DFT results

DFT-LDA run on Fe7Co2(10-10) (space group P-3m1, no. 164), d_slab = 10.3 Å (remark: doubtful: it includes the strain energy of another functional's geometry) finished: γ_surf = 3.74 J/m^2
DFT (PBEsol) run on TiNi4Al5 (space group P4/mmm), (101) surface, 11.2 Å film finished: γ_surf = 2.43 J/m^2
DFT (PBEsol) run on V2Ni3 (space group Cmcm), (100) surface, 12.6 Å film finished: γ_surf = 3.00 J/m^2
DFT (PBEsol) run on B2NP (space group Pmn21), (100) surface, 12.9 Å film finished: γ_surf = 0.12 J/m^2
DFT-LDA run on Al5P4As(010) (space group Cm, no. 8), d_slab = 7.8 Å (remark: doubtful: it includes the strain energy of another functional's geometry) finished: γ_surf = 1.02 J/m^2
hybrid DFT (HSE06) run on MnRu2As (space group Fm-3m), (110) surface, 6.3 Å film (remark: doubtful: it includes the strain energy of another functional's geometry) finished: γ_surf = 1.68 J/m^2
DFT-LDA run on HfCuGe2 (space group P4/nmm), (100) surface, 3.8 Å film (remark: doubtful: it includes the strain energy of another functional's geometry) finished: γ_surf = 1.66 J/m^2
DFT (PBEsol) run on CuSiAsS(11-20) (space group R3m, no. 160), d_slab = 7.5 Å finished: γ_surf = 0.62 J/m^2